Calculated properties

Task: estimate the PET-OMat-S (machine-learned potential) result for CaCo3CuB in No. 191 (-1.5% biaxial strain in the (0001) plane).
Answer: volume per atom 12.5 Å^3/atom

Q: What does SevenNet-l3i5 (machine-learned potential) give for FeCoB2 in No. 26?
A: The volume per atom is 7.9 Å^3/atom.

Task: estimate the HSE06 result for ordered Cs0.5Na0.5MgP in No. 99.
Answer: volume per atom 27.1 Å^3/atom

Q: What does rev-vdW-DF2 give for HgGaCl4 in No. 2 (-1.2% uniaxial strain along [100])?
A: The volume per atom is 26.8 Å^3/atom.

Q: What does HSE06 give for NaAl2S3I in Cm?
A: The volume per atom is 26.8 Å^3/atom.

Task: estimate the HISS result for NbAg7 in No. 225.
Answer: volume per atom 17.9 Å^3/atom

Q: What does GFN1-xTB (tight binding) give for Si3GeSn2 in P3m1 (-2% biaxial strain in the (0001) plane)?
A: The volume per atom is 25.0 Å^3/atom.

Task: estimate the PBEsol result for ordered Sr2Zn0.5Cd0.5Sn2OS6 in No. 81.
Answer: volume per atom 24.8 Å^3/atom

Q: What does BEEF-vdW give for ordered W1.5Mo0.5Si in No. 42 (-2% uniaxial strain along [100])?
A: The volume per atom is 14.5 Å^3/atom.

Task: estimate the PBEsol result for PdCuAsSeS in Cmc21.
Answer: volume per atom 18.2 Å^3/atom

Task: estimate the MACE-MPA-0 (machine-learned potential) result for IrCoPb2 in P4/mmm.
Answer: volume per atom 18.9 Å^3/atom

Q: What does EAM (force field) give for Pd3Cu2 in No. 166?
A: The volume per atom is 13.8 Å^3/atom.